| crystal | space group | method | remark | energy of mixing ΔE_mix (reference states: VWB2 and VWC2, both in space group Amm2) [meV per atom] |
|---|---|---|---|---|
| W2V2B3C | Cm, No. 8 | DFT-r2SCAN | doubtful: the cell and its end members may not have kept one structure | 137.0 |
| WVBC | Pm, No. 6 | PET-OMAD-S (machine-learned potential) | doubtful: the cell and its end members may not have kept one structure | 178.0 |